First-principles data

Compound & Space group & Case & Method & Remark & Result \\
\hline
MgHfIr$_2$ & P4/mmm, no. 123 & Zn dopant on a Mg site, 1 in 8 & DFT (r2SCAN) & - & unit cell dimension a 3.217 Å; lattice parameter c 6.183 Å; ⟨d$_{NN}$⟩ (dopant site, 14-fold coordination) 2.914 Å; ΔV/V (per-atom volumes) -0.579 % \\
(0 1 0)-oriented Cd$_2$Hg$_2$STe$_3$ surface & Cm, no. 8 & 6.7 Å film & DFT (r2SCAN) & - & surface formation energy 0.2 J/m^2 \\
(0 1 0)-oriented Ba$_4$Ag$_2$O surface & P2$_1$/m, no. 11 & 11.7 Å film & hybrid DFT (HSE06) & doubtful: it includes the strain energy of another functional's geometry & surface formation energy 0.4 J/m^2 \\
In$_3$AlAs$_2$Sb$_2$ & R3m, no. 160 & Ge dopant on an In site (next to 1 As and 3 Sb), 1 in 12 & DFT (r2SCAN) & - & unit cell dimension a 4.400 Å; lattice parameter c 43.19 Å; ⟨d$_{NN}$⟩ (dopant site, 4-fold coordination) 2.639 Å; ΔV/V (per-atom volumes) -0.500 % \\
Ag$_2$CuZn$_3$ & Cmmm, no. 65 & - & DFT (PBEsol) & - & atomic volume 14 A^3/atom \\
(1 0 0)-oriented CsYbI$_3$ surface & Pnma, no. 62 & 8.6 Å film & MACE-MPA-0 (machine-learned potential) & - & surface formation energy 0.2 J/m^2 \\
Mg$_4$In$_4$Ga & Cm, no. 8 & - & DFT-LDA & doubtful: it includes the strain energy of another functional's geometry & heat of formation -0.1 eV per atom \\
Zr$_4$NiS$_8$ & C2/m, no. 12 & - & DFT (PBEsol) & - & density of states within about 0.4 eV of the Fermi energy 0.332 states/eV per atom \\